Simulation summary

compound	system	method	remark	core-level Mg 2p3/2 binding energy (from the vacuum level of the adsorbate-free surface, calibrated to one measured line) [eV]
clean MgO(100)	surface Mg atom (bonded to 3 O, and to C of the adsorbate; 0.5 Å above the adsorbate-free surface's top heavy atom) beside the adsorbed product of the step AlMe3 → AlMe2* + Me*, 0.71 nm⁻² coverage	PBEsol ΔSCF on r2SCAN+rVV10 geometries	its lab check passed, but had no case like this; its calibration, in a metal, may not carry over; the product may have lower forms	52.90